DFT results

- transformation of H$_3$PO$_4$ + Ge(OH)$_2$(SiH$_3$)$_2$ into P(O)(OH)$_2$(OGe(OH)$_2$(SiH$_3$)) + SiH$_4$ with H2O as the solvent, purely implicit solvation in pure water, undissociated molecules at 1 M: DLPNO-CCSD(T)/CBS//B3LYP-D4 plus ωB97M-V/SMD solvation (remark: checked against only a few measurements) Gibbs energy of reaction at 25 °C -46.5 kJ/mol
- the aqueous reaction HF + SiF3(OB(OH)2) → SiF4 + B(OH)3, undissociated molecules at 1 mol/L in pure water, no explicit solvent: PBE0-D3(BJ)/SMD//B3LYP-D4 (remark: ωB97M-V favors borates' fluorination far too much, to judge by measurements; the continuum hydrates HF too weakly) Gibbs energy of reaction at 25 °C -26.2 kJ/mol